Simulation summary

Ni (Fm-3m) (no spin) was studied in r2SCAN (remark: doubtful), where its electronic density of states near the Fermi level (within about 0.4 eV) equals 2.052 states/eV per atom.

HfVTi2O8 (hafnium vanadium titanium oxide) (Cmm2) (under biaxial strain of +1% in the (100) plane, other dimensions fixed) was studied in PBEsol (remark: doubtful: the average over energy may be far from the value at the Fermi level itself, and can even change the other way), where its electronic density of states near the Fermi level (within about 0.4 eV) equals 0.282 states/eV per atom.

Within PBEsol, W2MoS9 (tungsten molybdenum sulfide) (Cmmm) (external pressure of 1 GPa) is found to have an electronic density of states near the Fermi level (within about 0.4 eV) of 0.593 states/eV per atom.

HfTi2TaN4 (hafnium titanium tantalum nitride) (P3m1) was studied in PBE, where its electronic density of states near the Fermi level (within about 0.4 eV) equals 0.382 states/eV per atom.

Sn3As4 (tin arsenide) (P63/m) was studied in PBE, where its electronic density of states near the Fermi level (within about 0.4 eV) equals 0.294 states/eV per atom.

Ta5N6 (P63/mcm) (-0.5% uniaxial strain along [11-20]) was studied in PBE (remark: doubtful), where its electronic density of states near the Fermi level (within about 0.4 eV) equals 0.279 states/eV per atom.

Within PBE, pyrochlore iridate Nd2Ir2O7 (+1.5% (001) biaxial strain) (remark: doubtful: the average over energy may be far from the value at the Fermi level itself, and can even change the other way) is found to have an electronic density of states near the Fermi level (within about 0.4 eV) of 0.922 states/eV per atom and a spin polarisation of the electronic states near the Fermi level of 53.73 %.

tungsten mononitride (WN) (P63mc) was studied in AM05, where its electronic density of states near the Fermi level (within about 0.4 eV) equals 0.389 states/eV per atom.